Simulation summary

| formula | symmetry | system | functional | remark | result |
|---|---|---|---|---|---|
| gaseous RuOI | - | name: iodooxoruthenium | binary-encounter-Bethe (BEB) theory on Hartree-Fock orbitals with an ωB97M-V threshold | not checked against measurements; its ionization threshold is unsure; Hartree-Fock's electronic state may differ from DFT's; a ground state's spin is unsure | σ_max (total electron-impact ionization) 11.0 Å²; energy of the electron-impact ionisation cross-section maximum 66 eV |
| glassy InGaZnO4 | - | O atom (bonded to 1 In and 2 Ga at 1.91 to 2.28 Å), melt-quench model no. 8, without defects | r2SCAN | such values missed their lab check; a learned potential made the glass | NQCC C_Q for ¹⁷O -4.28 MHz; asymmetry parameter of the nuclear quadrupole interaction 0.77 |
| monoclinic (P21/c) ZrO2 with La on 3.12% and Y on 3.12% of cation sites and compensating vacancies on 1.56% of O sites | - | stress-free, Zr30LaYO63 SQS supercell, one configuration | HSE06 | not checked against measurements | mean electronic dielectric constant 4.46 |
| gas-phase dissociation Si(NMe2)3(NEtMe) → Si(NMe2)2(NEtMe) + NMe2 | - | - | r2SCAN-D4//ωB97X-D3(BJ) | not checked against measurements | ΔE_diss(0 K) 3.83 eV |
| regular Al-O bond near the interface of Al2O3 on Ga-terminated GaAs(001) | - | 1.2 Å into the amorphous Al2O3 from interface 1, the upper cation-terminated (001) face of GaAs against Al2O3, total charge 0, reaction: Al-O + H2 → Al-H + H-O | RPBE | one path at one site in one model; not checked against measurements | barrier for the forward reaction 0.93 eV; reverse barrier 0.47 eV; reaction energy, ΔE 0.46 eV |
| gas-phase reaction InF2Cl → InFCl + F | - | - | a collision-limit estimate on CCSD(T)//PBE0-D3(BJ) | not checked against measurements | upper limit of log10 k∞ (k∞ in s⁻¹) at 200 °C -30.3; upper limit of log10 k∞ (k∞ in s⁻¹) at 300 °C -22.0; upper limit of log10 k∞ (k∞ in s⁻¹) at 400 °C -16.2 |
| ScAl7N8 | Cm | Ti replacing Sc, ordered alloy, elemental reference states for all atomic chemical potentials | rev-vdW-DF2 with HSE06 band edges | not checked against measurements | formation energy ΔE_f with the Fermi level at the center of the bandgap -0.04 eV; lowest-formation-energy charge state at midgap 1 e |
| baddeleyite-type HfO2 | - | complex formed by Sn replacing Hf and F replacing O, net charge +1, at the O lattice position having 3 Hf atoms 2.04 to 2.14 Å away | r2SCAN | - | Bader charge on a single O atom at 2.0 Å from the defect centre, the lower of 2 distinct values there -1.34 e; net Bader charge of one oxygen atom located 2.0 Å from the center of the defect, for the higher-valued of 2 kinds of site there -1.28 e; Q_O (Bader, single atom at r = 2.1 Å from the defect centre) -1.29 e; Q_O (Bader, single atom at r = 2.4 Å from the defect centre) -1.34 e; Q_Hf (Bader, single atom at r = 2.6 Å from the defect centre) 2.65 e; Q_Hf (Bader, single atom at r = 2.7 Å from the defect centre) 2.67 e |